Simulation summary

tetragonal InBi (indium monobismuthide) [P4/nmm], (100) slab, 7.3 Å film by PBEsol → mean distance to the closest neighbouring atom 3.239 Å, z_max − z_min of the slab's atomic positions 4.878 Å, minimum distance between any two atoms 3.170 Å
rutile titanium(IV) oxide [P4_2/mnm], (101) slab, 7.5 Å film by PBE → mean distance to the closest neighbouring atom 1.860 Å, z_max − z_min of the slab's atomic positions 6.377 Å, minimum distance between any two atoms 1.786 Å
rhombohedral CGeSi2 [R3m], (11-20) slab, 8.5 Å film by PBEsol → mean distance to the closest neighbouring atom 2.067 Å, z_max − z_min of the slab's atomic positions 8.585 Å, minimum distance between any two atoms 1.784 Å
monoclinic ordered CoGe0.5Si0.5 [P2_1], (100) slab, 13.4 Å film by PBEsol → mean distance to the closest neighbouring atom 2.315 Å, z_max − z_min of the slab's atomic positions 12.13 Å, minimum distance between any two atoms 2.261 Å
rhombohedral AlInPSb [R3m], (11-20) slab, 4.3 Å film by r2SCAN → mean distance to the closest neighbouring atom 2.433 Å, z_max − z_min of the slab's atomic positions 2.894 Å, minimum distance between any two atoms 2.313 Å
trigonal ordered CdSe0.5Te0.5 [P3m1], (11-20) slab, 9.1 Å film by PBE → mean distance to the closest neighbouring atom 2.685 Å, z_max − z_min of the slab's atomic positions 7.566 Å, minimum distance between any two atoms 2.608 Å
rhombohedral C2TaZr [R-3m], (11-20) slab, 6.4 Å film by PBEsol → mean distance to the closest neighbouring atom 2.117 Å, z_max − z_min of the slab's atomic positions 4.739 Å, minimum distance between any two atoms 2.043 Å
GaAlAsSb [R3m], (11-20) surface, 6.3 Å film by PBEsol → mean distance to the closest neighbouring atom 2.500 Å, z_max − z_min of the slab's atomic positions 4.887 Å, minimum distance between any two atoms 2.430 Å
cubic NaTl (sodium thallide) [Fd-3m], (001) slab, 5.8 Å film by PBE → mean distance to the closest neighbouring atom 3.298 Å, z_max − z_min of the slab's atomic positions 4.150 Å, minimum distance between any two atoms 3.237 Å
YSc2In2N5 [I4mm], (110) surface, 9.4 Å film by PBE → mean distance to the closest neighbouring atom 2.243 Å, z_max − z_min of the slab's atomic positions 7.243 Å, minimum distance between any two atoms 2.143 Å
trigonal Hg3SSeTe [P3m1], (11-20) slab, 6.7 Å film by PBE → mean distance to the closest neighbouring atom 2.632 Å, z_max − z_min of the slab's atomic positions 5.161 Å, minimum distance between any two atoms 2.514 Å
Bi, (0001) film, about 8 Å thick, with Sb for the outermost Bi by PBEsol → mean distance to the closest neighbouring atom 3.022 Å, vertical height h between the lowest and highest atoms 5.422 Å, distance from a substituent to the closest unsubstituted atom of the slab 3.022 Å
orthorhombic F4InLi [Pbcn], (010) slab, 17.6 Å film by PBEsol → mean distance to the closest neighbouring atom 1.973 Å, z_max − z_min of the slab's atomic positions 16.38 Å, minimum distance between any two atoms 1.883 Å
Cl2IY3, sheet by r2SCAN → mean distance to the closest neighbouring atom 2.819 Å, vertical height h between the lowest and highest atoms 7.290 Å, lattice parameter a 6.627 Å, average distance from Cl to its 3 nearest neighbors 2.756 Å, average distance from I to its 3 nearest neighbors 3.145 Å
GeNiPtSi, (110) film, about 7 Å thick ({110} on the underlying tetragonal axes), with V for the outermost Ge by PBEsol → mean distance to the closest neighbouring atom 2.358 Å, vertical height h between the lowest and highest atoms 4.812 Å, distance from a substituent to the closest unsubstituted atom of the slab 2.329 Å
WMoGeSi3 [Amm2], (010) surface, 6.9 Å film by PBEsol → mean distance to the closest neighbouring atom 2.544 Å, z_max − z_min of the slab's atomic positions 4.955 Å, minimum distance between any two atoms 2.477 Å